Computed values

When Ti3Cu4 [#139] (biaxially strained by +1% in the (001) plane) is calculated with HSE06, the net magnetic moment μ is 0.1 μB/atom.
When L12 FePt3 [#221] is calculated with r2SCAN+SOC (remark: not the ground state), the net magnetic moment μ is 1.2 μB/atom. Experimentally, FePt3 (disordered, Fm-3m) has a saturation moment per atom of 1 μB (disordered by plastic deformation, 24.9 at.% Fe).
We ran r2SCAN+D3(BJ) on V2Pt2S6TeSe [#8] and found that its net magnetic moment μ is 0.2 μB/atom.
When MnRh2 [#12] is calculated with WC (remark: not the ground state), the net magnetic moment μ is 1.0 μB/atom.
We ran optB88-vdW on CoNi2 [#139] (biaxially strained by +1% in the (001) plane) and found that its net magnetic moment μ is 1.0 μB/atom.
We ran r2SCAN on IrCo2Ga3 [#123] and found that its net magnetic moment μ is 0.2 μB/atom.
When FeSb2 [I4/mcm] is calculated with r2SCAN, the net magnetic moment μ is 0.9 μB/atom.
When AlCo2Ni [#123] is calculated with HSE06 (remark: doubtful: it relaxed to a cell whose proportions differ from the given one's by over 8%), the net magnetic moment μ is 0.9 μB/atom.